crystal	symmetry	functional	interband ε2 (0.5 eV)	interband ε2 (0.75 eV)	interband ε2 (1 eV)	interband ε2 (1.25 eV)	interband ε2 (1.5 eV)	interband ε2 (2 eV)
AlCe$_{3}$	Pm-3m, No. 221	r2SCAN	68	62	61	59	41	29
Ga$_{16}$Ru$_{7}$Hf$_{6}$	Fm-3m, No. 225	r2SCAN	108	80	45	33	25	16